Calculated properties

[HSE06 + spin-orbit coupling] Zn₀.₈₁₂₅Mg₀.₁₈₇₅S₀.₃₁₂₅Se₀.₆₈₇₅–In₀.₃₁₂₅Ga₀.₆₈₇₅P₀.₉₃₇₅Sb₀.₀₆₂₅ heterointerface on Ge(110): valence-band edge of the first layer above that of the second layer = -0.932 eV, calculated energy gap of the first layer = 2.642 eV, calculated energy gap of the second layer = 1.738 eV
[r2SCAN+rVV10 with HSE06 band edges] tetragonal CuAlSe₂(101)/hexagonal MoS₂(0001) heterostructure: valence-band edge of the film above that of the substrate = 0.18 eV, conduction-band edge of the film above that of the substrate = 1.04 eV
[r2SCAN+rVV10 with HSE06 band edges] R-3m TlBiS2(0001) on P63/mmc MnTe(0001): valence-band edge of the film above that of the substrate = 0.26 eV
[r2SCAN+rVV10 with dielectric-dependent hybrid r2SCAN band edges] I-42d CuInS2(110) on P-4m2 InGaP2(100) [zincblende (110)] (remark: not checked against measurements): valence-band edge of the film above that of the substrate = 0.05 eV, conduction-band edge of the film above that of the substrate = -0.69 eV
[r2SCAN+rVV10 with HSE06 band edges] cubic HfPdSn(110)/hexagonal LiO(10-12) heterostructure: valence-band edge of the film above that of the substrate = 2.88 eV, conduction-band edge of the film above that of the substrate = -0.90 eV
[r2SCAN+rVV10] Fm-3m HfO2(110) on C2/c Nb2O5(100): work of separation = 2.32 J/m2, shortest nearest-neighbour distance across the interface = 1.93 Å, interfacial dipole shift = -2.61 eV
[r2SCAN+rVV10] monoclinic Al₂O₃(100)/hexagonal CdBr₂(0001) [4H polytype] stack: work of separation = 0.24 J/m2, shortest nearest-neighbour distance across the interface = 3.22 Å, interfacial dipole shift = 0.02 eV
[r2SCAN+rVV10 with HSE06 band edges] R-3c Al6Ge5(10-11) on I-42d AgInTe2(110): valence-band edge of the film above that of the substrate = 0.41 eV, conduction-band edge of the film above that of the substrate = 0.42 eV
[r2SCAN] interface between Zr₃Ir and ZrO₂ (remark: a learned potential made the glass; this method failed a lab check: effective work function on HfO₂): effective work function of the metal on the dielectric = 3.678 eV
[HSE06 + spin-orbit coupling] AlAs₁₋ₓSbₓ (x = 0.1875)–InₓAl₁₋ₓAs (x = 0.0625) heterointerface on InP(001): conduction-band edge of the second layer above that of the first layer = 0.006 eV, valence-band edge of the first layer above that of the second layer = 0.162 eV, calculated energy gap of the first layer = 1.491 eV, calculated energy gap of the second layer = 1.660 eV
[r2SCAN] Sc₅Si₃/InP(100) Schottky contact: areal energy density of the interface = -0.42 J/m2
[r2SCAN+rVV10 with HSE06 band edges] Sr-terminated SrHfO₃(010)/Pd(001) interface: E_c − E_F at the interface = 3.03 eV
[r2SCAN+rVV10] cubic ZnS(110)/cubic CaF₂(110) stack: work of separation = 0.80 J/m2, shortest nearest-neighbour distance across the interface = 2.08 Å, interfacial dipole shift = 1.96 eV
[r2SCAN+rVV10 with HSE06 band edges] tetragonal HgCdTe₂(001) [zincblende (100)]/tetragonal Ca₄Bi₂O(001) heterostructure: valence-band edge of the film above that of the substrate = -0.65 eV, conduction-band edge of the film above that of the substrate = -1.14 eV
[r2SCAN with HSE06 band edges] RhGa/AlP(001) Schottky contact (remark: this method failed its lab check): E_c − E_F at the interface = 0.81 eV, E_F − E_v at the interface = 1.45 eV
[r2SCAN with HSE06 band edges] Zr₅Si₃/Si(100) Schottky contact, with Ti segregation (remark: this method failed its lab check): E_c − E_F at the interface = 0.28 eV, E_F − E_v at the interface = 0.84 eV